Simulation summary

## Mo2NiCrB2 (Pnc2, orthorhombic)
HISS results
remark: doubtful: it includes the strain energy of another functional's geometry
CrMoB–NiMoB mixing energy (P4/nbm endmembers as reference): 17.13 meV per atom